Simulation summary

amorphous oxide of In and Ga in the atomic ratio 1:5, Ga atom (bonded to 5 O; 3.91 Å from the defect) at an O vacancy with one H 2.8 Å away (charge -1; as H on metal; the missing O was bonded to 3 Ga; the metals nearest to the vacant site are Ga at 1.5 Å, Ga at 1.7 Å, Ga at 2.2 Å, Ga at 3.2 Å and Ga at 3.3 Å)
functional: r²SCAN
remark: such values missed their lab check; a learned potential made the glass; metals trap two of the electrons, and in HSE06 such forms are almost never as stable as charge +1
quadrupole coupling C_Q of ⁷¹Ga: 9.0 MHz
field-gradient asymmetry η: 0.57

amorphous oxide of Ga and Zn in the atomic ratio 5:1, Ga atom (bonded to 4 O; 3.94 Å from the defect) at an O vacancy (charge +2; the missing O was bonded to 3 Ga; nearest metals Ga at 1.6 Å, Ga at 2.2 Å, Ga at 2.6 Å, Ga at 3.3 Å and Ga at 3.4 Å)
functional: r²SCAN
remark: such values missed their lab check; a learned potential made the glass; includes a lasting rearrangement of the glass
quadrupole coupling C_Q of ⁷¹Ga: 12.0 MHz
field-gradient asymmetry η: 0.65

am-Ga2O3, Ga atom (bonded to 4 O; 3.45 Å from the defect) at an O vacancy with one H 3.0 Å away (charge -1; as H on metal; the missing O was bonded to 3 Ga; the metals nearest to the vacant site are Ga at 1.5 Å, Ga at 1.8 Å, Ga at 2.3 Å, Ga at 3.2 Å and Ga at 3.5 Å)
functional: HSE06 on r2SCAN geometries
remark: such values missed their lab check; a learned potential made the glass; metals trap two of the electrons
quadrupole coupling C_Q of ⁷¹Ga: -24.8 MHz

amorphous In-Ga oxide (In:Ga = 1:2), Ga atom (bonded to 5 O; 3.30 Å from the defect) at an O vacancy with one H 3.6 Å away (charge -1; as H on metal; the missing O was bonded to 1 In and 2 Ga; the metals nearest to the vacant site are In at 1.5 Å, Ga at 1.7 Å, In at 2.5 Å, Ga at 3.0 Å and Ga at 3.3 Å)
functional: HSE06 on r2SCAN geometries
remark: such values missed their lab check; a learned potential made the glass; metals trap two of the electrons, and in HSE06 such forms are almost never as stable as charge +1
quadrupole coupling C_Q of ⁷¹Ga: 9.4 MHz

amorphous oxide of Ga and Zn in the atomic ratio 2:1, Ga atom (bonded to 3 O; to 4 O without the defect; 1.51 Å from the defect) at an O vacancy (charge 0; the missing O was bonded to 2 Ga and 1 Zn; nearest metals Ga at 1.5 Å, Ga at 1.6 Å, Zn at 1.6 Å, Zn at 3.7 Å and Ga at 3.8 Å)
functional: r²SCAN
remark: such values missed their lab check; a learned potential made the glass; the sign means little, as η is near 1
quadrupole coupling C_Q of ⁷¹Ga: 5.3 MHz
field-gradient asymmetry η: 0.93

amorphous oxide of In and Ga in the atomic ratio 2:1, Ga atom (bonded to 4 O; 3.52 Å from the defect) at an O vacancy holding one H (charge -1; as H on metal; the missing O was bonded to 1 In and 2 Ga; nearest metals In at 1.5 Å, Ga at 2.1 Å, Ga at 2.1 Å, In at 3.2 Å and Ga at 3.4 Å)
functional: HSE06 on r2SCAN geometries
remark: such values missed their lab check; a learned potential made the glass; the structure isn't a minimum in HSE06; it may ionize in a larger cell; metals trap two of the electrons, and in HSE06 such forms are almost never as stable as charge +1; the sign means little, as η is near 1
quadrupole coupling C_Q of ⁷¹Ga: -22.4 MHz

amorphous In-Ga-Zn oxide (In:Ga:Zn = 1:4:1), Ga atom (bonded to 5 O; 3.41 Å from the defect) at an O vacancy (charge 0; the missing O was bonded to 1 In and 2 Ga; nearest metals Ga at 1.8 Å, In at 1.8 Å, Ga at 2.6 Å, Ga at 3.3 Å and Ga at 3.3 Å)
functional: LAK on r2SCAN geometries
remark: such values missed their lab check; a learned potential made the glass; the sign means little, as η is near 1
quadrupole coupling C_Q of ⁷¹Ga: 18.0 MHz

amorphous oxide of Ga and Zn in the atomic ratio 1:1, Ga atom (with a share of the trapped electrons; neighbours O at 1.87, 1.93 and 2.02 Å; nearest metal Zn at 2.50 Å; 1.72 Å from the defect) at an O vacancy holding one H (charge -1; as H on metal; the missing O was bonded to 2 Ga and 1 Zn; nearest metals Zn at 1.7 Å, Ga at 1.7 Å, Ga at 2.1 Å, Zn at 3.4 Å and Ga at 3.5 Å)
functional: r²SCAN
remark: such values missed their lab check; a learned potential made the glass; metals trap two of the electrons
quadrupole coupling C_Q of ⁷¹Ga: -34.8 MHz
field-gradient asymmetry η: 0.56

amorphous In-Ga-Zn oxide (In:Ga:Zn = 3:2:1), Ga atom (bonded to 5 O at 1.82 to 2.06 Å), defect-free, quenched sample 4
functional: r2SCAN with semicore states
remark: such values missed their lab check; a learned potential made the glass
quadrupole coupling C_Q of ⁷¹Ga: -15.2 MHz

amorphous oxide of Ga and Zn in the atomic ratio 1:2, Ga atom (bonded to 4 O; 2.70 Å from the defect) at interstitial H (charge -1; as H on metal; nearest metals Zn at 1.7 Å, Ga at 1.7 Å, Ga at 2.7 Å, Zn at 2.8 Å and Zn at 3.1 Å)
functional: r²SCAN
remark: such values missed their lab check; a learned potential made the glass; usually not the lowest form at this charge
quadrupole coupling C_Q of ⁷¹Ga: 15.4 MHz
field-gradient asymmetry η: 0.62

amorphous InGaZnO_x (In/Ga/Zn molar ratio 1/3/6), Ga atom (bonded to 4 O at 1.79 to 1.92 Å), defect-free, quenched sample 8
functional: r2SCAN with semicore states
remark: such values missed their lab check; a learned potential made the glass
quadrupole coupling C_Q of ⁷¹Ga: 17.4 MHz

amorphous oxide of In and Ga in the atomic ratio 1:1, Ga atom (bonded to 4 O at 1.81 to 1.88 Å) (the higher in coupling of 2 such), defect-free, quenched sample 7
functional: r2SCAN with semicore states
remark: such values missed their lab check; a learned potential made the glass
quadrupole coupling C_Q of ⁷¹Ga: 20.4 MHz